Calculated properties

| crystal | symmetry | method | average distance from Zn to its 2 nearest neighbors [angstrom] |
|---|---|---|---|
| Zn$_3$BiI$_3$ | Pm | DFT (r2SCAN) | 2.626 |
| Ba4ZnCuH12 | Cmmm | DFT (r2SCAN) | 1.650 |
| ZnHg$_2$Se$_3$ | P1 | rev-vdW-DF2 | 2.465 |